Calculated properties

crystal; case; theory; remark; length of the O–Al bond [Å]; interatomic distance of the O-Hf bond (substrate to adsorbate) [Å]
OH/H-terminated AlN(101̄0) (one OH on each top-layer Al, one H on each top-layer N); "surface O atom (bonded to Al, and to Hf of the adsorbate; level with the adsorbate-free surface's top heavy atom) beside reacted Hf(NMe2)4 (split into C6H18HfN3 (on O) and C2H7N (with H from the slab, with no bond to the surface)), at a coverage of 1.08/nm²"; r2SCAN+rVV10; "the surface is metastable, as it has a lower form; other products may be lower"; 1.70; 2.02